compound; space group; system; functional; remark; result
4H-SiC; P6₃mc; Nᵢ-Nᵢ, 4H polytype, charge -1, spin 1/2, about C1 symmetry, nucleus: N with 1 C at 1.38 Å and 3 Si at 1.80 to 2.01 Å, part of the defect and with the most spin; PBEsol on HSE06 geometries; this charge is never the stable one; "¹⁴N Fermi contact hyperfine constant 8.13 MHz; ¹⁴N anisotropic hyperfine constant b (A∥ = a + 2b) 17.3 MHz; C_Q(¹⁴N) -3.28 MHz; spin density integrated over the atom's Voronoi cell 0.300 electrons"
Si₂N₂O; Cmc2₁; V_Si defect, charge -3, spin 1/2, about C1 symmetry, nucleus: N with 2 Si at 1.63 Å, 3.0 Å from the atom with the most spin; PBEsol on HSE06 geometries; -; "¹⁴N Fermi contact hyperfine constant 14.0 MHz; ¹⁴N anisotropic hyperfine constant b (A∥ = a + 2b) 2.58 MHz; C_Q(¹⁴N) -1.05 MHz; spin density integrated over the atom's Voronoi cell 0.058 electrons"
β-Si3N4; P63/m; Mg on Si's site next to O on N's site, charge +1, spin 1, on the N site with 3 Si at a mean 1.74 Å, about C1 symmetry, nucleus: N with 2 Si at 1.73 to 1.74 Å and 1 Mg at 2.01 Å, 3.09 Å from the atom with the most spin; r²SCAN on HSE06 geometries; in a test radical the isotropic part was over 25% off the all-electron value; "¹⁴N Fermi contact hyperfine constant 13.4 MHz; ¹⁴N anisotropic hyperfine constant b (A∥ = a + 2b) 11.9 MHz"
wurtzite AlN; P6₃mc; Al_N defect, charge 0, spin 1, about C3v symmetry, nucleus: N with 4 Al at 1.85 to 1.90 Å, 3.1 Å from the atom with the most spin, mean of 3 alike; HSE06; -; "¹⁴N Fermi contact hyperfine constant 1.24 MHz; ¹⁴N anisotropic hyperfine constant b (A∥ = a + 2b) 0.40 MHz; C_Q(¹⁴N) -0.88 MHz; EFG asymmetry parameter η 0.61; spin density integrated over the atom's Voronoi cell 0.015 electrons; spin-up minus spin-down s occupation in the atom's PAW sphere 0.001 electrons"
hexagonal GaN; -; B_Ga-V_Ga, charge -1, spin 1, about C1 symmetry, nucleus: N with 1 B at 1.60 Å and 2 Ga at 1.99 to 2.00 Å, with the most spin; r²SCAN on HSE06 geometries; in a test radical the isotropic part was over 25% off the all-electron value; "¹⁴N Fermi contact hyperfine constant 30.4 MHz; ¹⁴N anisotropic hyperfine constant b (A∥ = a + 2b) 19.1 MHz"
h-BN; -; O_N defect, at the measured lattice, charge 0, spin 1/2, about Cs symmetry, nucleus: N with 3 B at 1.44 to 1.45 Å, 3.7 Å from the atom with the most spin; HSE06; -; "¹⁴N Fermi contact hyperfine constant 0.52 MHz; ¹⁴N anisotropic hyperfine constant b (A∥ = a + 2b) 0.09 MHz; C_Q(¹⁴N) -0.12 MHz; EFG asymmetry parameter η 0.11; spin density integrated over the atom's Voronoi cell 0.001 electrons"
diamond cubic Si; Fd-3m; N_Si-Sn_Si, charge 0, spin 1/2, about C3v symmetry, nucleus: N with 3 Si at 1.86 to 1.87 Å, part of the defect, 2.84 Å from the atom with the most spin; DD-PBE0 on HSE06 geometries; -; "¹⁴N Fermi contact hyperfine constant 82.6 MHz; ¹⁴N anisotropic hyperfine constant b (A∥ = a + 2b) 3.38 MHz; C_Q(¹⁴N) -2.29 MHz; spin density integrated over the atom's Voronoi cell 0.115 electrons"
monoclinic ZrO₂; P2₁/c; Nᵢ defect, charge 0, spin 1/2, about C1 symmetry, nucleus: N with 1 O at 1.38 Å and 3 Zr at 2.20 to 2.74 Å, part of the defect and with the most spin; PBEsol on HSE06 geometries; this charge is never the stable one; "¹⁴N Fermi contact hyperfine constant 15.1 MHz; ¹⁴N anisotropic hyperfine constant b (A∥ = a + 2b) 32.4 MHz; C_Q(¹⁴N) -5.38 MHz; spin density integrated over the atom's Voronoi cell 0.620 electrons"